Simulation summary

hybrid DFT (HSE06) run on K2Sn3O7 (Pnma) finished: calculated minimum direct band gap = 3.58 eV, calculated Eg (with SOC) = 3.58 eV
r2SCAN+U run on SrNiO3 (P63cm) finished: calculated minimum direct band gap = 2.09 eV
hybrid DFT (HSE06) run on Li2Sr3Mg2Al2N6 (Cm) finished: calculated minimum direct band gap = 3.28 eV, calculated Eg (with SOC) = 3.13 eV
hybrid DFT (HSE06) run on ZrTiMo2O10 (P-1) finished: calculated minimum direct band gap = 3.42 eV
hybrid DFT (HSE06) run on ZnIn2SnAs4 (I-42m) finished: calculated minimum direct band gap = 0.49 eV, calculated Eg (with SOC) = 0.37 eV, crystal density = 5.49 g/cc, signed distance to the hull of all other phases (positive above) = 6 meV atom⁻¹
hybrid DFT (HSE06) run on Hf3GeO8 (I-42m) finished: calculated minimum direct band gap = 6.57 eV
hybrid DFT (HSE06) run on VO(AsO4) (Cc) finished: calculated minimum direct band gap = 3.70 eV, calculated Eg (with SOC) = 3.66 eV
hybrid DFT (HSE06) run on CaTe2O5 (P42/nbc) finished: calculated minimum direct band gap = 4.43 eV
hybrid DFT (HSE06) run on Al2O3 (R-3) finished: calculated minimum direct band gap = 7.38 eV; vs expt.: Al2O3 (α, R-3c): band gap = 8.8 eV (direct)
hybrid DFT (HSE06) run on Cs2LiAlTe2Br2 (P2/c) finished: calculated minimum direct band gap = 3.15 eV, calculated Eg (with SOC) = 2.77 eV
hybrid DFT (HSE06) run on Ag2CdSnSe4 (I-4) finished: calculated minimum direct band gap = 0.88 eV
DFT (r2SCAN) run on Hf2B2O7 (Pnma) finished: calculated minimum direct band gap = 5.31 eV